The reaction [C6H6N]* + HfCl4 → Cl* + [C6H6N]HfCl3 at a full inhibitor layer of aniline (bound by aniline → C6H6N* + ½ H2; 4.5 per nm²) on TiN (100), bare (1.78 nm² supercell, gas pressure 10 Pa) was studied in transition-state theory on rev-vdW-DF2//r2SCAN+rVV10 (remark: not checked against measurements; from a constrained structure, not a true saddle; the constraint may raise the top; with estimated vibrations), where its base-10 logarithm of the unimolecular rate constant from the adsorbed state in s⁻¹ at 250 °C equals -4.1.
Within transition-state theory on HSE06-D3(BJ)//r2SCAN+rVV10, the reaction MoO2Cl2 → MoO2Cl* + Cl* at a full inhibitor layer of butanethiol (bound by BuSH + OH* → C4H9S* + H2O; 5.2 per nm²) on amorphous InGaZnO₄ with 6.9 OH/nm² (1.16 nm² supercell, gas pressure 10 Pa) (remark: not checked against measurements; an unconfirmed saddle; one patch of a glass that a learned potential made; the slab has a lower form; with estimated vibrations) is found to have a base-10 logarithm of the unimolecular rate constant from the adsorbed state in s⁻¹ at 400 °C of 8.3.
The reaction Hf(MeCp)2Me(OMe) → Hf(MeCp)2(OMe)* + Me* (Hf(MeCp)2Me(OMe) = methoxo(methyl)bis(methylcyclopentadienyl)hafnium) at a full inhibitor layer of butanal (bound by butanal → C4H7O* + ½ H2; 4.0 per nm²) on bare W(110) slab (1.48 nm² supercell, gas pressure 10 Pa) was studied in transition-state theory on optB88-vdW//r2SCAN+rVV10 (remark: not checked against measurements; an unconfirmed saddle; with estimated vibrations), where its base-10 logarithm of the unimolecular rate constant from the adsorbed state in s⁻¹ at 250 °C equals -16.4.
Within transition-state theory on optB88-vdW//r2SCAN+rVV10, the reaction BuSH → SBu* + H* (by S-H scission, opening one of the surface's Si-O bonds; BuSH = butanethiol) on (101) face of α-cristobalite (SiO₂) bearing 4.9 single silanol groups per square nanometer (1.63 nm² supercell, gas pressure 10 Pa) (remark: r2SCAN+rVV10 missed its lab check on sticking probabilities; with estimated vibrations) is found to have a base-10 logarithm of the unimolecular rate constant from the adsorbed state in s⁻¹ at 250 °C of -5.3.
Within transition-state theory on rev-vdW-DF2//r2SCAN+rVV10, the reaction Mo(CO)6 → MoC6O6(NH2)* (in which the surface's Si-N bond parts, with what it took from the surface in brackets) at a full inhibitor layer of trichloro(propyl)silane (bound by Si(nPr)Cl3 + H* → SiC3H7Cl2* + HCl; 2.6 per nm²), less one molecule per cell, on NH₂/NH-terminated amorphous Si₃N₄ (4.3 NH₂/nm², 4.3 NH/nm²) (1.16 nm² supercell, gas pressure 10 Pa) (remark: not checked against measurements; from a constrained structure, not a true saddle; its edge-sharing tetrahedra may be unusually reactive; one patch of a glass that a learned potential made; the slab has a lower form; with estimated vibrations) is found to have a base-10 logarithm of the unimolecular rate constant from the adsorbed state in s⁻¹ at 250 °C of -7.9.
The reaction Mo(NtBu)2(NMe2)2 → Mo(NtBu)2(NMe2)* + NMe2* (Mo(NtBu)2(NMe2)2 = bis(tert-butylimido)bis(dimethylamido)molybdenum) on amorphous WO3 with 4.1 OH per nm² (a model of tungsten's native oxide) (1.46 nm² cell, gas at 10 Pa) was studied in transition-state theory on HSE06-D3(BJ)//r2SCAN+rVV10 (remark: r2SCAN+rVV10 missed its lab check on sticking probabilities; a lower path may exist; one patch of a glass that a learned potential made; with estimated vibrations), where its base-10 logarithm of the unimolecular rate constant from the adsorbed state in s⁻¹ at 250 °C equals 10.8.
Within transition-state theory on optB88-vdW//r2SCAN+rVV10, the reaction O-H* + MoCp2H2 → O-MoH2(C5H5)* + CpH (MoCp2H2 = bis(cyclopentadienyl)dihydridomolybdenum) at a full inhibitor layer of acetic acid (bound by AcOH + OH* → C2H3O2* + H2O; 5.4 per nm²), less one molecule per cell, on amorphous Al₂O₃ with 7.2 OH/nm² (1.11 nm² supercell, gas pressure 10 Pa) (remark: not checked against measurements; a higher saddle may lie on the way; an unconfirmed saddle; one patch of a glass that a learned potential made; the reference layer relaxed to a lower form; the slab has a lower form; with estimated vibrations) is found to have a base-10 logarithm of the unimolecular rate constant from the adsorbed state in s⁻¹ at 250 °C of -23.6.
Within transition-state theory on HSE06-D3(BJ)//r2SCAN+rVV10, the reaction O-H* + Hf(MeCp)2Me(OMe) → O-Hf(MeCp)2(OMe)* + CH4 (Hf(MeCp)2Me(OMe) = methoxo(methyl)bis(methylcyclopentadienyl)hafnium) at a full inhibitor layer of butanethiol (bound by BuSH + OH* → C4H9S* + H2O; 3.3 per nm²), less one molecule per cell, on amorphous HfO₂ with 6.7 OH/nm² (1.19 nm² supercell, gas pressure 10 Pa) (remark: not checked against measurements; one patch of a glass that a learned potential made; with estimated vibrations) is found to have a base-10 logarithm of the unimolecular rate constant from the adsorbed state in s⁻¹ at 250 °C of 4.6.
The reaction Ru(dmbd)(CO)3 → Ru(dmbd)(CO)2* + CO* (Ru(dmbd)(CO)3 = tricarbonyl(2,3-dimethylbutadiene)ruthenium) at a full inhibitor layer of acetic acid (bound by AcOH → C2H3O2* + ½ H2; 6.7 per nm²), less one molecule per cell, on bare Cu(111) slab (1.48 nm² supercell, gas pressure 10 Pa) was studied in transition-state theory on optB88-vdW//r2SCAN+rVV10 (remark: not checked against measurements; a higher saddle may lie on the way; a surface atom is drawn up, over an unknown barrier; an unconfirmed saddle; with estimated vibrations), where its base-10 logarithm of the unimolecular rate constant from the adsorbed state in s⁻¹ at 250 °C equals -10.5.
The reaction HfCl4 → HfCl3* + Cl* on amorphous TiO2 with 4.1 OH per nm² (1.46 nm² cell, gas at 10 Pa) was studied in transition-state theory on ωB97M-V//r2SCAN+rVV10 (remark: r2SCAN+rVV10 missed its lab check on sticking probabilities; one patch of a glass that a learned potential made), where its base-10 logarithm of the unimolecular rate constant from the adsorbed state in s⁻¹ at 250 °C equals 5.8.
Within transition-state theory on HSE06-D3(BJ)//r2SCAN+rVV10, the reaction [C6H6N]* + MoO2Cl2 → Cl* + [C6H6N]MoO2Cl at a full inhibitor layer of aniline (bound by aniline + OH* → C6H6N* + H2O; 3.9 per nm²), less one molecule per cell, on amorphous Ta2O5 with 4.7 OH per nm² (1.27 nm² cell, gas at 10 Pa) (remark: not checked against measurements; one patch of a glass that a learned potential made; the slab has a lower form; with estimated vibrations) is found to have a base-10 logarithm of the unimolecular rate constant from the adsorbed state in s⁻¹ at 400 °C of 7.1.
Within transition-state theory on rev-vdW-DF2//r2SCAN+rVV10, the reaction Ru(tmm)(CO)3 → Ru(tmm)(CO)2* + CO* (Ru(tmm)(CO)3 = tricarbonyl(trimethylenemethane)ruthenium) at a full inhibitor layer of methanethiol (bound by MeSH → CH3S* + ½ H2; 6.3 per nm²), less one molecule per cell, on bare Ru(0001) (1.57 nm² cell, gas at 10 Pa) (remark: not checked against measurements; from a constrained structure, not a true saddle; the inhibitors move aside, over an unknown barrier; the top may be a constrained point on the way into the layer; with estimated vibrations) is found to have a base-10 logarithm of the unimolecular rate constant from the adsorbed state in s⁻¹ at 250 °C of -1.7.
Within transition-state theory on optB88-vdW//r2SCAN+rVV10, the reaction Hf(MeCp)2Me(OMe) → Hf(MeCp)2(OMe)* + Me* (Hf(MeCp)2Me(OMe) = methoxo(methyl)bis(methylcyclopentadienyl)hafnium) on Cu₂O(100) surface bearing 5.6 bridging OH groups per nm², representing the native oxide of copper (1.43 nm² supercell, gas pressure 10 Pa) (remark: r2SCAN+rVV10 missed its lab check on sticking probabilities; with estimated vibrations) is found to have a base-10 logarithm of the unimolecular rate constant from the adsorbed state in s⁻¹ at 250 °C of -0.1.
Within transition-state theory on rev-vdW-DF2//r2SCAN+rVV10, the reaction O-H* + Ru(tmm)(CO)3 → O-Ru(CO)3(tmm·H)* (Ru(tmm)(CO)3 = tricarbonyl(trimethylenemethane)ruthenium) at a full inhibitor layer of (dimethylamino)trimethylsilane (bound by SiMe3(NMe2) + H* → SiC3H9* + C2H7N; 2.5 per nm²), less one molecule per cell, on model Ru native oxide: disordered RuO₂ overlayer on Ru(0001), 3.8 OH per nm² (1.57 nm² supercell, gas pressure 10 Pa) (remark: not checked against measurements; its electronic state is in doubt; one patch of a glass that a learned potential made; other bonds change too; with estimated vibrations) is found to have a base-10 logarithm of the unimolecular rate constant from the adsorbed state in s⁻¹ at 250 °C of 2.2.
Within transition-state theory on optB88-vdW//r2SCAN+rVV10, the reaction Mo(NtBu)2(NMe2)2 → Mo(NtBu)(NMe2)2* + NtBu* (Mo(NtBu)2(NMe2)2 = bis(tert-butylimido)bis(dimethylamido)molybdenum) at a full inhibitor layer of aniline (bound by aniline → C6H6N* + ½ H2; 2.6 per nm²) on bare Mo(110) slab (1.54 nm² supercell, gas pressure 10 Pa) (remark: not checked against measurements; from a constrained structure, not a true saddle; its electronic state is in doubt; with estimated vibrations) is found to have a base-10 logarithm of the unimolecular rate constant from the adsorbed state in s⁻¹ at 250 °C of -59.5.
The reaction O-[C5H13O2Si]* + MoO2Cl2 → O-MoOCl2(O[C5H13O2Si])* at a full inhibitor layer of trimethoxy(propyl)silane (bound by Si(nPr)(OMe)3 + H* → SiC5H13O2* + CH4O; 2.3 per nm²) on hydroxylated m-ZrO₂(-111) with 4.5 bridging OH/nm² (1.33 nm² supercell, gas pressure 10 Pa) was studied in transition-state theory on ωB97M-V//r2SCAN+rVV10 (remark: not checked against measurements; from a constrained structure, not a true saddle; the true top may be higher; with estimated vibrations), where its base-10 logarithm of the unimolecular rate constant from the adsorbed state in s⁻¹ at 400 °C equals 5.8.
The reaction Ru(tmm)(CO)3 → Ru(tmm)(CO)2* + CO* (Ru(tmm)(CO)3 = tricarbonyl(trimethylenemethane)ruthenium) at a full inhibitor layer of pyridine (bound by pyridine → C5H4N* + H*; 3.8 per nm²), less one molecule per cell, on bare C54-TiSi2(001) (1.57 nm² cell, gas at 10 Pa) was studied in transition-state theory on optB88-vdW//r2SCAN+rVV10 (remark: not checked against measurements; from a constrained structure, not a true saddle; the slab has a lower form; the top may be a constrained point on the way into the layer; with estimated vibrations), where its base-10 logarithm of the unimolecular rate constant from the adsorbed state in s⁻¹ at 250 °C equals -13.2.
The reaction N-H* + MoF6 → N-MoF5* + HF on a-Si₂N₂O (NH₂: 1.7 nm⁻², OH: 3.4 nm⁻², NH: 3.4 nm⁻²) (1.18 nm² supercell, gas pressure 10 Pa) was studied in transition-state theory on optB88-vdW//r2SCAN+rVV10 (remark: r2SCAN+rVV10 missed its lab check on sticking probabilities; includes a surface proton's move; its edge-sharing tetrahedra may be unusually reactive; one patch of a glass that a learned potential made; the slab has a lower form; with estimated vibrations), where its base-10 logarithm of the unimolecular rate constant from the adsorbed state in s⁻¹ at 250 °C equals 2.8.
Within transition-state theory on optB88-vdW//r2SCAN+rVV10, the reaction AcOH → C2H3O2* + H* (by C-H scission; AcOH = acetic acid) on bare Pt(111) slab (1.07 nm² supercell, gas pressure 10 Pa) (remark: r2SCAN+rVV10 missed its lab check on sticking probabilities; its electronic state is in doubt; with estimated vibrations) is found to have a base-10 logarithm of the unimolecular rate constant from the adsorbed state in s⁻¹ at 250 °C of 2.5.
The reaction aniline → NHPh* + H* (by N-H scission) on wurtzite CoO(0001) with 5.7 bridging OH per nm² (a model of cobalt's native oxide) (1.40 nm² cell, gas at 10 Pa) was studied in transition-state theory on rev-vdW-DF2//r2SCAN+rVV10 (remark: this method missed its lab check on sticking probabilities; a lower path may exist; includes a rearrangement of the surface; this method nearly closes the oxide's gap; with estimated vibrations), where its base-10 logarithm of the unimolecular rate constant from the adsorbed state in s⁻¹ at 250 °C equals 4.8.